Calculated properties

PBEsol run on orthorhombic silver antimony sulfide (space group Pnma), (100) face, 12.3 Å thick film finished: IP = 5.5 eV
r2SCAN run on trigonal Ir2Pt (space group P-3m1), (0001) face, 6.7 Å thick film finished: work function Φ = 5.5 eV
HSE06 run on rhombohedral SSnTe (space group R3m), Ga substituting for Sn (GaSn) (3-fold site), on 1 of 8 sublattice sites (remark: doubtful: it includes the strain energy of another functional's geometry) finished: energy of substitution = 0.1 eV
HSE06 run on Ga2S3 (space group I41md), Co substituting for Ga, 1 in 16 finished: a-axis length = 6.796 angstrom, cell length c = 10.74 angstrom, avg. dopant–NN distance (4 neighbors) = 2.272 angstrom, change in average atomic volume = 0.078 %
r2SCAN run on chalcopyrite magnesium silicon phosphide (space group I-42d) finished: compression modulus = 80 GPa
r2SCAN run on tetragonal CaGeNi (space group P4/nmm), In substituting for Ge (InGe), on 1 of 8 sublattice sites finished: energy of substitution = 0.7 eV
r2SCAN run on chalcopyrite magnesium germanium arsenide, Si substituting for Ge (SiGe), on 1 of 8 sublattice sites finished: energy of substitution = -0.2 eV
DD-PBE0 run on monoclinic CdS5SeZn5 (space group Cm), neutral S vacancy (VS) (site 2 of 5), periodic cell with 36 atoms finished: theoretical width of the largest electronic gap close to EF = 2.589 eV, theoretical occupied-unoccupied gap = 2.589 eV
GAM run on monoclinic HfSSe5SnTi (space group Cm) (remark: doubtful: it includes the strain energy of another functional's geometry) finished: heat of formation = -0.5 eV atom⁻¹
r2SCAN run on A15 Mo3Ge (space group Pm-3n), Pt substituting for Mo, 1 in 24 finished: a-axis length = 4.939 angstrom, avg. dopant–NN distance (14 neighbors) = 2.888 angstrom, change in average atomic volume = 0.290 %
WC run on orthorhombic BaLa2S4 (space group Cmcm), neutral S vacancy (VS) (next to 3 La), periodic cell with 28 atoms (remark: doubtful: the moment doesn't fit the electron count, so bands are partly filled on this k-mesh) finished: theoretical width of the largest electronic gap close to EF = 1.481 eV, theoretical occupied-unoccupied gap = 0.000 eV
HISS+SOC run on Mg2Cd5ZnS8 (space group Cm) finished: theoretical width of the largest electronic gap close to EF = 3.210 eV, theoretical occupied-unoccupied gap = 3.210 eV
r2SCAN+D3(BJ) run on tetragonal BaBiHMg (space group P4/nmm) finished: heat of formation = -0.8 eV atom⁻¹
HSE06 run on trigonal GeSeSnTe (space group P3m1), neutral Te vacancy (VTe) (site 1 of 3), supercell size: 48 atoms, reference: pure elements (remark: doubtful: it includes the strain energy of another functional's geometry) finished: E_form = 2.3 eV
PBEsol run on triclinic potassium hydrogen selenite (space group P-1) finished: theoretical width of the largest electronic gap close to EF = 4.239 eV, theoretical occupied-unoccupied gap = 4.239 eV
PBEsol+SOC run on orthorhombic CaMo2O4 (space group Imma) finished: highest spin magnetic moment among all atomic sites = 1.706 μ_B, maximum magnitude of the site-projected orbital moment = 0.052 μ_B